{"compound": "clean Mo(211) surface", "system": "recoil ejection of Mo from the surface, surface-normal outward recoil, Er = 9.333 eV, Mo with 12 Mo-Mo bonds to the surface, 1.05 Å below the topmost atom, lateral cell 0.97 nm², 0 K, one trajectory", "method": "r2SCAN molecular dynamics", "height gained by the molybdenum atom after 13.67 fs [Å]": 0.58, "height gained by the molybdenum atom after 25.2 fs [Å]": 1.02, "height gained by the molybdenum atom after 40.13 fs [Å]": 1.56, "height gained by the molybdenum atom after 53.23 fs [Å]": 2.01, "height gained by the molybdenum atom after 70.12 fs [Å]": 2.54, "height gained by the molybdenum atom after 89.11 fs [Å]": 3.08}